Calculated properties

compound & space group & system & theory & remark & result \\
\hline
monoclinic hafnia & - & nearest-neighbor Si$_\text{Hf}$–Cu$_\text{i}$ pair, charge 0, spin 1/2, about C1 symmetry, nucleus: Si with 3 O at 1.64 to 1.67 Å, 1 Cu at 2.16 Å and 1 Hf at 2.85 Å, part of the defect, 2.16 Å from the atom with the most spin & PBEsol on HSE06 geometries & the isotropic part lacks core polarization & isotropic ²⁹Si hyperfine coupling a -725 MHz; axial ²⁹Si hyperfine coupling b (A∥ = a + 2b) -30.6 MHz \\
elementary step chd* → cyclo[CH$_2$CHCHCHCHCH]* + H* on Rh(111) with coadsorbed CH$_2$CHCH$_2$ at 3.0 per nm² & - & 1.01 nm² cell, chd: 1,3-cyclohexadiene & harmonic transition-state theory on optB88-vdW//rev-vdW-DF2 & the same calculation in rev-vdW-DF2 missed its lab check on clean surfaces' barriers; the layer rearranges into a higher form than its reference, and a lower one may exist; the barrier may be too high, as the path starts above the reactants' lowest state; may be too fast, as any rise to the separated fragments isn't counted & log10 of the forward rate constant in s⁻¹ (200 °C) 9.8; log10 of the forward rate constant in s⁻¹ (300 °C) 10.4; log10 of the forward rate constant in s⁻¹ (400 °C) 10.8 \\
aqueous-phase [Sc(H$_2$PO$_4$)$_2$(H$_2$O)$_4$]+ & - & octahedral, singlet, ligand bound by 2 phosphoryl O, protonated at phosphoryl O ×4; ligand, in any protonation state: phosphate & B3LYP-D4/C-PCM with 12 explicit outer waters & - & mean bond length from Sc to the ligand's phosphoryl O 2.031 Å; mean bond length from Sc to water 2.165 Å; number of hydrogen bonds donated to the outer waters 10; number of hydrogen bonds accepted from the outer waters 5 \\
dimerized silicon (100)-(2×1) with one Si–H bond per dimer atom & - & reaction Si-H* + Al(OiPr)3 → Si-Al(OiPr)2* + iPrOH (ligand exchange on a hydrogen-ended surface), computational cell spanning 1.18 nm^2 & rev-vdW-DF2//r²SCAN+rVV10 & not checked against measurements; crowded by its periodic images & activation barrier (from the adsorbed state) 0.81 eV; transition-state energy (relative to the separated reactants) 0.04 eV; reverse barrier (from the adsorbed products) 0.77 eV \\
titanium carbide (TiC) & #225 & fluorine trapped by the carbon vacancy, relative to the defect-free crystal, F adjacent to 6 Ti, HF as F source and H$_2$ as by-product, pure C as reservoir for the removed C & r²SCAN+rVV10 on rescaled r²SCAN geometries & not checked against measurements & solution energy (without zero-point energy) -1.01 eV; solution energy (with zero-point energy from r2SCAN) -1.07 eV \\
amorphous In$_2$O$_3$ & - & O atom (bonded to 4 In; 2.74 Å from the defect) at an O vacancy (charge 0; the missing O was bonded to 4 In; nearest metals In at 1.9 Å, In at 2.0 Å, In at 2.4 Å, In at 2.5 Å and In at 3.6 Å) & LAK on r²SCAN geometries & such values missed their lab check; a learned potential made the glass; it may ionize in a larger cell; the sign means little, as η is near 1 & quadrupole coupling C_Q of ¹⁷O -1.75 MHz \\
reactant complex of the gas-phase insertion MoHCp(CO)3 + SiCl2 → Mo(SiHCl2)Cp(CO)3 & - & in the singlet electronic state & ωB97X-D3(BJ) & - & entropy at 298 K and 1 bar relative to the separated reactants -170.8 J/(mol K); total Hirshfeld charge on the first reactant's atoms 0.19 e \\
NH$_2$/NH-terminated β-Si$_3$N$_4$(0001) (6.0 NH$_2$/nm², 6.0 NH/nm²) & - & etch step (*N)2(*NH)Si(CF3) + HF(g) + H2O(g) → (*N)2SiF(CF3) + *NH2 + H2O(g) (HF breaking the Si-N back bond (to *NH), with H2O as the proton's relay), lateral cell size: 1.50 nm² & r²SCAN+rVV10 & the path runs on past a lower adduct & zero-point correction to the reaction energy (from the separated reactants to the separated products) 0.11 eV \\
pristine (110) surface of rutile TiO$_2$ & - & ordered monolayer of the amine C10H6F17N (R-NH2 → RNH2*, R = 1H,1H,2H,2H-perfluorodecyl), 1-molecule cell, 2.61 molecules/nm² & optB88-vdW on rev-vdW-DF2 geometries & this kind of calculation missed its lab check; sensitive to the slab's thickness; such changes were mostly too negative & change in work function on coating (the step in the vacuum level, with no band bending) -0.65 eV \\
monolayer PbGeTe$_2$ in the SnS structure, Ge and Te on top, Pb and Te at the bottom & - & structure relaxed starting from a polar configuration & r²SCAN+rVV10 & not checked against measurements; another form is lower than the polar one & effective charge of a metal atom over its polar displacement 5.3 e \\
rutile germania & #136 & Os$_\text{Ge}$, most favourable atomic arrangement for each defect charge & DD-r²SCAN & not checked against measurements & relaxation volume (charge +2, Fermi level at the valence band top) 4.8 Å³; relaxation volume (charge +2, Fermi level at the conduction band bottom) 21.5 Å³; slope of the formation energy with tensile biaxial strain in the (001) plane (charge +2, Fermi level at the valence band top) -22 meV/%; slope of the formation energy with tensile strain under uniaxial stress along [100] (charge +2, Fermi level at the valence band top) -6 meV/% \\
α-cristobalite SiO$_2$(101) with 4.9 F atoms per nm² & - & ligand transfer F* + HfCl4 → Cl* + HfFCl3, which hands Cl to a top Si atom (originally bonded to 3 O and 1 F), in-plane supercell area: 1.63 nm2 & transition-state theory on HSE06-D3(BJ)//r²SCAN+rVV10 & r2SCAN+rVV10 missed its lab check on barriers; a higher saddle may lie on the way & log10 of the rate of crossing the barrier in s⁻¹ (from the gas at 1 Torr, per free site, 150 °C) -7.2; log10 of the rate of crossing the barrier in s⁻¹ (from the gas at 1 Torr, per free site, 250 °C) -5.8; log10 of the rate of crossing the barrier in s⁻¹ (from the gas at 1 Torr, per free site, 350 °C) -4.9; log10 of the rate constant of crossing the barrier in s⁻¹ (from the adsorbed state, 150 °C) -0.7; log10 of the rate constant of crossing the barrier in s⁻¹ (from the adsorbed state, 250 °C) 1.6; log10 of the rate constant of crossing the barrier in s⁻¹ (from the adsorbed state, 350 °C) 3.2 \\
the reaction Zr(CH3O)(MeCp)2(CH3)(g) + 2 SiHCl3(g) + H2(g) → ZrSi2(s) + MeCpH(g) + cyclo[C(CH2)CHCHCHCH](g) + 1/2 C2H4(g) + HCHO(g) + 6 HCl(g) & - & MeCpH: 1-methylcyclopentadiene & RPBE//rev-vdW-DF2 & this method missed its lab check, putting depositions too far uphill & electronic reaction energy 7.98 eV; reaction free energy with each gas at 1 bar (200 °C) 3.80 eV; reaction free energy with each gas at 1 bar (300 °C) 3.03 eV; reaction free energy with each gas at 1 bar (400 °C) 2.26 eV \\
F diffusion into the stepped Mo(321) surface & - & most weakly bound atom of a 10.8 atoms/nm² F adlayer (6 per cell), the rest remaining adsorbed, from its most stable subsurface site within 2.15 Å of the surface to its most stable site at a depth of 2.15–4.3 Å & rev-vdW-DF2 & not checked against measurements & overall barrier (without zero-point energy) 0.78 eV; zero-point correction to the barrier -0.01 eV; rate prefactor (300 °C) 5.4e+12 s⁻¹ \\
inward diffusion of F at the Al-terminated NiAl(100) surface & - & 1.5 F atoms/nm², from its most stable site up to 2.15 Å deep to that 2.15 to 4.3 Å deep & RPBE + harmonic transition-state theory on rescaled rev-vdW-DF2 geometries and vibrations & not checked against measurements & log10 of the rate constant in s⁻¹ (200 °C) 1.8; log10 of the rate constant in s⁻¹ (300 °C) 3.6; log10 of the rate constant in s⁻¹ (400 °C) 5.0 \\
uncovered (0001) face of ruthenium & - & gain peak (mostly the C-C stretch of CH bonded to two C and Ru; the 3rd highest in wavenumber of 3 such) in the infrared difference spectrum (after less before, reacting groups only, field normal to the surface, 20 cm-1 line width) of the step RuCp2 → C10H9Ru* + H* (RuCp2 dissociates at a C-H bond of a ring), slab model with a cell area of 1.0 nm² & r²SCAN+rVV10 & such values missed their lab check in r2SCAN+rVV10; the product may have lower forms & harmonic wavenumber 1072 cm-1 \\